At the GGA-PBEsol level, Pt4Ti4Si3Ge (space group P-43m) shows a bulk modulus of 177 GPa.
At the HSE12s level, VTi3Zr2O2 (space group Imm2) (uniaxially strained by -3.6% along [010], zero transverse strain) shows a theoretical band gap of 0.00 eV.
At the revTPSS level, Si3Ge2C (space group Imm2) shows a theoretical band gap of 0.00 eV.
According to AM05, hexagonal Mn3Ge (space group P63/mmc) (ε_[0001] = -2.25%, uniaxial) has a net magnetic moment of 2.15 μB/atom. In the lab, unstrained Mn3Ge (D0_22, I4/mmm) shows a saturation moment per atom of 0.23 μB (298 K, composition Mn3.4Ge).